Computed values

We ran DFT (PBEsol) on the (100) ordered Sn0.25Ge0.75 surface (P2/m) (6.8 Å layer with hydrogen surface passivation) (remark: doubtful: a label or description may not fit the structure that was computed) and found that its γ (relative to bulk and molecular H2) is 0.306 J m⁻².
When the (311) elemental silicon surface (6.6 Å layer with hydrogen surface passivation) is calculated with DFT (PBEsol), the γ (relative to bulk and molecular H2) is 0.376 J m⁻².
We ran DFT (r2SCAN) on the (010) ordered Si0.5Sn0.5 surface (Pnnm) (12.7 Å layer with hydrogen surface passivation) and found that its γ (relative to bulk and molecular H2) is 0.298 J m⁻².
We ran DFT (PBEsol) on the (001) SnGe2 surface (I4_1/amd) (4.5 Å layer with hydrogen surface passivation) and found that its γ (relative to bulk and molecular H2) is 0.432 J m⁻².